titanium disilicide (TiSi2) (Cmcm, no. 63), Co on the Si site (Co_{Si}), 4c Si position, closest atom Si at 2.51 Å
functional: RPBE + defect scattering theory
remark: not checked against measurements
Tr(Δρ_0)/(3c) (c → 0): 85.2 μΩ cm per at.%

CoSi2 (Fm-3m), Mg on Co's site
functional: PBEsol + defect scattering theory
remark: not checked against measurements
Δρ_0/c in the dilute limit: 11.5 μΩ cm per at.%

molybdenum (Mo) (Im-3m, no. 229), substitutional B impurity (B_{Mo})
functional: RPBE + defect scattering theory
Δρ_0/c in the dilute limit: 6.40 μΩ cm per at.%

W (Im-3m), off-center F on W's site
functional: LAK + defect scattering theory
remark: spin-orbit coupling would change it
Δρ_0/c in the dilute limit: 19.9 μΩ cm per at.%